Computed values

| Crystal | System | Theory | Remark | Aluminum–oxygen bond length [Å] | Aluminum–carbon bond length [Å] | Minimum adsorbate–substrate bond length d(Al–O) [Å] | Longest Al–O(surf) bond length [Å] | Height h above the top non-H atom of the adsorbate-free slab [Å] |
|---|---|---|---|---|---|---|---|---|
| α-Al2O3(0001) with mixed termination after chlorination, 5.1 terminal Cl and 5.1 bridging OH per square nanometre | Al atom (in C4H10AlO; bonded to O and C, and to 3 O of the surface) of the adsorbed product of the step O-H* + AlMe2(OiPr) → O-AlMe(OiPr)* + CH4, at a coverage of 0.73/nm² | r²SCAN+rVV10 | the product may have lower forms | 1.85 | 1.94 | 1.89 | 2.20 | -1.3 |